Simulation summary

Task: estimate the PET-OMat-S+D3(BJ) (machine-learned potential) result for a neutral tellurium vacancy (site 3 of 5) in Cd2Hg4STe5 (#156) (relative to the pure elements, supercell of 36 atoms).
Answer: defect formation enthalpy ΔHf 2.27 eV

Q: What does r2SCAN-L give for a neutral boron interstitial in La2Rh3Ge (#166) (relative to the pure elements, supercell of 24 atoms) (remark: doubtful: it includes the strain energy of another functional's geometry)?
A: The defect formation enthalpy ΔHf is 1.85 eV.

Task: estimate the HSE06 result for a neutral scandium-on-germanium antisite in Sc3Fe4Ge2Si2 (#71) (relative to the pure elements, supercell of 33 atoms) (remark: not the ground state; doubtful: it includes the strain energy of another functional's geometry).
Answer: defect formation enthalpy ΔHf 2.90 eV

Task: estimate the SG4 result for a neutral As-on-Cu antisite in CuIn3As2Se2 (P-4m2) (32-atom cell, from the pure elements).
Answer: defect formation enthalpy ΔHf 2.50 eV

Q: What does r2SCAN+SOC give for a neutral iridium vacancy in Ir2AuZn3 (#65) (relative to the pure elements, supercell of 24 atoms) (remark: doubtful: it includes the strain energy of another functional's geometry)?
A: The defect formation enthalpy ΔHf is 0.58 eV.

Q: What does TM give for a neutral Ti vacancy in ZrTiSi2Se2 (P4mm) (48-atom cell, from the pure elements) (remark: doubtful: it includes the strain energy of another functional's geometry)?
A: The defect formation enthalpy ΔHf is 4.06 eV.

Task: estimate the SOGGA result for a neutral oxygen interstitial in ordered Sn0.2Ge0.8S0.2Se0.8 (#8) (relative to the pure elements, supercell of 30 atoms) (remark: doubtful: it includes the strain energy of another functional's geometry).
Answer: defect formation enthalpy ΔHf -0.81 eV

Task: estimate the r2SCAN result for a neutral antimony vacancy (next to 4 Ga) in ordered Ga0.4Al0.6Sb (#119) (relative to the pure elements, supercell of 30 atoms).
Answer: defect formation enthalpy ΔHf 3.36 eV

Task: estimate the HSE06 result for a neutral Hf vacancy (site 1 of 2) in Hf2Nb2TiC5 (R3m) (40-atom cell, from the pure elements) (remark: doubtful: it includes the strain energy of another functional's geometry).
Answer: defect formation enthalpy ΔHf 7.99 eV

Task: estimate the r2SCAN+rVV10 result for a neutral vanadium vacancy in MgVCo2 (#123) (relative to the pure elements, supercell of 32 atoms) (remark: doubtful: it includes the strain energy of another functional's geometry).
Answer: defect formation enthalpy ΔHf 4.00 eV

Task: estimate the MACE-MPA-0 (machine-learned potential) result for a neutral tellurium-on-mercury antisite (next to 2 S and 2 Te) in ordered Hg0.5Zn0.5S0.25Te0.75 (#8) (relative to the pure elements, supercell of 32 atoms).
Answer: defect formation enthalpy ΔHf 1.15 eV

Task: estimate the SevenNet-l3i5 (machine-learned potential) result for a neutral F interstitial in Rb2OsF6 (Fm-3m) (36-atom cell, from the pure elements).
Answer: defect formation enthalpy ΔHf -2.03 eV

Task: estimate the HSE06 result for a neutral Ca-on-Pt antisite (4-fold site) in Ca2RhPt3Si4 (P-4m2) (40-atom cell, from the pure elements) (remark: doubtful: it includes the strain energy of another functional's geometry).
Answer: defect formation enthalpy ΔHf 3.97 eV

Task: estimate the r2SCAN result for a neutral oxygen vacancy in PbB2ZrO6 (#148) (relative to the pure elements, supercell of 30 atoms).
Answer: defect formation enthalpy ΔHf 6.35 eV

Q: What does PBEsol give for a neutral H interstitial in Sc6ZnBi2 (P-62m) (27-atom cell, from the pure elements)?
A: The defect formation enthalpy ΔHf is -1.10 eV.

Q: What does PBEsol give for a neutral Ta vacancy in TaFe4Au (F-43m) (24-atom cell, from the pure elements)?
A: The defect formation enthalpy ΔHf is 4.21 eV.

Q: What does MACE-MPA-0 (machine-learned potential) give for a neutral arsenic vacancy in Li3As (#194) (24-atom host supercell, As-rich regime)?
A: The defect formation enthalpy ΔHf is 3.51 eV.

Q: What does vdW-DF3-opt1 give for a neutral hydrogen interstitial in Nb14WZn (#123) (relative to the pure elements, supercell of 32 atoms) (remark: doubtful: it includes the strain energy of another functional's geometry)?
A: The defect formation enthalpy ΔHf is -0.48 eV.

Task: estimate the HSE06 result for a neutral Ta vacancy in TiTaGe (I4/mmm) (30-atom cell, from the pure elements) (remark: doubtful: it includes the strain energy of another functional's geometry).
Answer: defect formation enthalpy ΔHf 1.58 eV

Task: estimate the r2SCAN-L result for a neutral magnesium vacancy (14-fold site) in Mg8LaAg4 (#139) (relative to the pure elements, supercell of 52 atoms) (remark: doubtful: it includes the strain energy of another functional's geometry).
Answer: defect formation enthalpy ΔHf 1.10 eV

Q: What does PBEsol give for a neutral sulfur-on-gold antisite in AuHS (#39) (relative to the pure elements, supercell of 48 atoms) (remark: doubtful: it includes the strain energy of another functional's geometry)?
A: The defect formation enthalpy ΔHf is 1.10 eV.

Task: estimate the r2SCAN result for a neutral nickel-on-lanthanum antisite in La2Ni4AgSi3 (#115) (relative to the pure elements, supercell of 30 atoms).
Answer: defect formation enthalpy ΔHf 3.60 eV

Task: estimate the optB88-vdW result for a neutral hydrogen interstitial in ScPdAuAg (#119) (relative to the pure elements, supercell of 32 atoms) (remark: doubtful: it includes the strain energy of another functional's geometry).
Answer: defect formation enthalpy ΔHf 0.26 eV

Q: What does r2SCAN give for a neutral Zn-on-Sc antisite in ScZnRhO4 (Imma) (28-atom cell, from the pure elements)?
A: The defect formation enthalpy ΔHf is 6.25 eV.